DFT results

Within DFT-r2SCAN, the (101) surface of Ba3Sr2Ge2N6 [C2/c] is found to have a surface energy γ of 0.86 J/m^2.
Within DFT-r2SCAN, La2NdGa3Al2O12 [I41/acd] is found to have a ΔHf of -3.04 eV/atom.
Within DFT-r2SCAN, TiAgIn [F-43m] is found to have a ΔHf of 0.07 eV/atom.
Within vdW-DF-cx, 2H beta-GaSe is found to have a magnetic moment of 0.00 μB per atom.